| Crystal | Space group | Theory | Remark | Energy of mixing from RbBr and AgBr in the Fm-3m structure [meV/atom] |
|---|---|---|---|---|
| Rb3AgBr4 | Pm-3m | PBE | doubtful: the cell and its end members may not have kept one structure | 98.32 |